Simulation summary

Crystal	Symmetry	Functional	Remark	Enthalpy of formation [eV per atom]
intermetallic ScPd$_{2}$ZnGa$_{2}$	P$\bar{3}$m1	PET-OMat-S (machine-learned potential)	-	-0.62
InBi (indium bismuthide)	P4/nmm	PET-OMat-S (machine-learned potential)	-	0.02
Au$_{2}$ZnMgK$_{2}$Se$_{4}$	C222	PBEsol	-	-0.77
barium hafnium selenide Ba$_{2}$HfSe$_{4}$	I4/mmm	MACE-MPA-0 (machine-learned potential)	-	-1.75
Sb$_{2}$Al$_{2}$PAs$_{3}$	R3m	PBEsol	-	0.00
K2CdBr3Cl	Cm	HSE06	-	-1.59
In2Ga4P3As3	P3m1	PBEsol	-	-0.27
HfNa$_{2}$TeO$_{6}$	R$\bar{3}$	r²SCAN	-	-2.26
intermetallic MnCo$_{4}$Al$_{2}$In	Pmmm	LDA	doubtful: it includes the strain energy of another functional's geometry	-0.22
intermetallic V$_{2}$Ru	P4/mmm	HSE06	-	-0.42
tantalum vanadium nitride Ta$_{4}$VN$_{5}$	P$\bar{6}$m2	LDA	-	-1.54
intermetallic Sr$_{2}$Ir$_{3}$Rh	R$\bar{3}$m	HSE06	doubtful: it includes the strain energy of another functional's geometry	-0.27